Simulation summary

Ni1 Pt2 Sc2 Zn1 (Ibam) by DFT-r2SCAN => per-atom electron population of the occupied Zn(3d) states 10, EF-referenced center of mass of the occupied Zn 3d partial DOS -7.71 eV